With RPBE//rev-vdW-DF2, we obtain for the reaction Ru(EtCp)(dmpd)* → Ru(cyclo[C(CH2CH3)CCHCHCH])(dmpd)* + H* on Ru(10-15) precovered with 5.9 O per nm² (1.69 nm² cell, dmpd: 2,4-dimethylpentadienyl) (remark: the layer rearranges into a higher form than its reference, and a lower one may exist; the search may have missed a lower arrangement of the layer) an activation energy from the adsorbed reactant of 1.22 eV and an Ea,app (from the gas-phase reactant) of 0.86 eV.
With r2SCAN+rVV10//rev-vdW-DF2, we obtain for the reaction N2H4* → 2 NH2* on Rh(111) precovered with 1.3 hfac per nm² (1.57 nm² cell, hfac: hexafluoroacetylacetonate) (remark: the same calculation in rev-vdW-DF2 missed its lab check on clean surfaces' barriers; the slab's lower magnetic state isn't used) an activation energy from the adsorbed reactant of 0.71 eV and a reverse barrier height, Eb,rev, from products at infinite separation on the surface of 1.99 eV.
With optB88-vdW//rev-vdW-DF2, we obtain for the reaction MoH2(EtCp)2* → MoH2(cyclo[C(CHCH3)CHCHCHCH])(EtCp)* + H* on Mo(110) (remark: the same calculation in rev-vdW-DF2 missed its lab check; an adsorbate's ring lies on the surface, and has nearly left its metal; it probably has a faster way to split) an activation energy from the adsorbed reactant of 0.35 eV.
Calculations on Ir(acac)(CO)2* → Ir(CH3C(O)CC(CH3)O)(CO)2* + H* on Ir(211) with 7.7 preadsorbed O atoms per nm² (1.82 nm² cell, acac: acetylacetonate) with RPBE//rev-vdW-DF2 (remark: an adsorbed state may be short-lived; it may split as it lands; the reactant is unbound in this method, so this means little) yield an activation energy from the adsorbed reactant of 1.00 eV.